crystal & symmetry & case & functional & remark & result \\
\hline
B20 RuGe & - & S dopant on a Ge site, 1-in-16 replacement & EV93 & doubtful: a missing or small moment may come from starting with too little spin, or none & net spin moment of the cell 0.028 μB; largest spin moment on one atom 0.007 μB \\
In2Al3P2Sb3 & Cm & neutral In vacancy (next to 4 P), 30-atom cell & PBEsol+SOC & doubtful: the moment doesn't fit the electron count, so bands are partly filled on this k-mesh & net spin moment of the cell 0.627 μB; largest spin moment on one atom 0.191 μB; largest orbital moment on one atom, in size 0.001 μB \\
CuPt₆Fe & Fm3̄m, cubic & neutral Fe on the Cu site, 32-atom host supercell & PBEsol & not the ground state; doubtful & net spin moment of the cell 19.99 μB \\
KMoPO5Cl & P4/nmm & Se substituting for P, 1 in 4 & r²SCAN & - & net spin moment of the cell 3 μB \\